Task: estimate the OFR2 result for a freestanding sheet of WNb3Se8 (Cm, #8) (1-layer-thick film) (remark: doubtful: it includes the strain energy of another functional's geometry).
Answer: heat of formation -0.82 eV atom⁻¹

Q: What does r²SCAN+rVV10 give for a Fe_Al center in tetragonal AlPt3 (P4/mbm, #127) (sublattice concentration 1/8)?
A: The electronic density of states near the Fermi level (within about 0.4 eV) is 0.531 states/eV per atom, the spin polarization near the Fermi level is -1.89 %, the net spin magnetization integrated over the cell is 4.994 μB and the maximum site-projected spin moment is 3.651 μB.

Q: What does r²SCAN+rVV10 give for an I_Te center in Zn2Cd2Se3Te (C2, #5) (sublattice concentration 1/4)?
A: The ΔE_sub is 0.92 eV.

Task: estimate the r²SCAN+D3(BJ) result for SnIn2TeO8 (Cmmm, #65).
Answer: calculated minimum direct band gap 1.423 eV

Q: What does HSE06 hybrid DFT give for a Se_Br^0 center (site 1 of 2) in Tl2SeBr6 (I4/m, #87) (36-site supercell)?
A: The net spin magnetization integrated over the cell is 1 μB.

Task: estimate the DFT (PBEsol) result for a S_N center (4-fold site) in TaBa5N4F2 (Cm, #8) (sublattice concentration 1/12) (remark: doubtful: it relaxed to a cell whose proportions differ from the given one's by over 8%).
Answer: ΔE_sub -0.42 eV

Q: What does r2SCAN meta-GGA give for a N_i^0 center in MoNbN2 (Pmma, #51) (32-site supercell)?
A: The electronic density of states near the Fermi level (within about 0.4 eV) is 0.374 states/eV per atom.

Task: estimate the HSE06 hybrid DFT result for the (010) Al2GaCuRh2Hf3 surface (Amm2, #38) (6.2 Å thick).
Answer: calculated Eg 0.00 eV